Experimentally, HgAl2Se4 (Fd-3m) has a density of 6.06 g/cm³ (spinel, metastable high-pressure phase, X-ray density). At the r²SCANh level, cubic HgAl2Se4 (mercury aluminum selenide) (Fd-3m) shows a calculated lowest direct bandgap of 1.50 eV, a calculated band gap with SOC of 1.37 eV, a density of 5.91 g/cm³ and an energy relative to competing phases of 55 meV atom⁻¹.
At the DFT-r2SCAN level, cubic intermetallic ScAg2Ga (Fm-3m) shows a mean atomic volume of 17.6 A^3/atom.